## amorphous In-Ga-Zn oxide (In:Ga:Zn = 5:1:6), O atom (bonded to 2 In and 2 Zn; 3.31 Å from the defect) at interstitial H (charge +1; as a hydroxyl; nearest metals In at 2.5 Å, In at 2.7 Å, In at 2.7 Å, Zn at 2.8 Å and Zn at 3.0 Å)
r²SCAN results
remark: such values missed their lab check; a learned potential made the glass; the sign means little, as η is near 1
¹⁷O NMR quadrupolar coupling parameter C_Q: -1.96 MHz
η (EFG): 0.94

## Cu self-diffusion along the coincidence interface of Cu(111) with W(110), 10:8 coincidence cell, rotation angle 5.3°, W strained by -0.3% and -2.3%
RPBE results
remark: the same calculation in r2SCAN missed its lab check; an idealized interface
v_Cu migration energy, [-101] direction: 0.73 eV
v_Cu migration energy, [1-21] direction: 0.61 eV
copper self-interstitial migration barrier, [-101] direction: 0.43 eV
copper self-interstitial migration barrier, [1-21] direction: 0.49 eV

## Dy2O3 in Ia-3, B on O's site
r²SCAN results
Q$_{Bader}$(B), q = -2: -1.83 e
Q$_{Bader}$(B), q = -3: -2.13 e

## amorphous Si4O5N2, one triplet O2 molecule
PBE0-D3(BJ) on r2SCAN+rVV10 geometries results
remark: not checked against measurements; a learned potential made the glass; the search can miss sites where the gas takes an electron or reacts
median E$_{a}$ for permeation (highest transition state on the easiest route through the glass vs. the free gas, n = 5 cells): 1.46 eV
diffusion energy barrier ΔE$_{diff}$ (top of the easiest pathway through the glass, with the lowest-energy site as zero), median value for 5 cells: 1.68 eV

## CN on Si-terminated NiSi$_{2}$(111)
rev-vdW-DF2 results
nearest-neighbour C_ads–Si_surf distance: 1.85 Å
carbon–nitrogen bond length in the adsorbate: 1.17 Å

## 6-atom cobalt nucleus on the clean MgO(100) surface, no chemical reaction with the support
r2SCAN+rVV10 results
remark: this method missed its lab check; the flat form isn't level
energy of the heaped or upright form less the flat-lying form: -1.25 eV

## α-quartz SiO2 in P3221, Mg on Si's site next to N on O's site, charge +1, spin 1, about C1 symmetry
HSE06 results
total spin population on the Mg atoms: 0.00 electrons
total spin population on the N atoms: 1.37 electrons
total spin population on the O atoms: 0.56 electrons
total spin population on the Si atoms: 0.06 electrons

## titanium–ruthenium neutral-atom pair in isolation, lowest state found, positive when the dipole vector (− to +) points toward Ru
scalar-relativistic r2SCAN results
dipole moment μ at an interatomic distance of 0.25 Å: 2.87 D
dipole moment μ at an interatomic distance of 0.3 Å: 0.63 D
dipole moment μ at an interatomic distance of 0.35 Å: -0.19 D
dipole moment μ at an interatomic distance of 0.4 Å: -1.77 D
dipole moment μ at an interatomic distance of 0.45 Å: -3.94 D
dipole moment μ at an interatomic distance of 0.5 Å: -4.84 D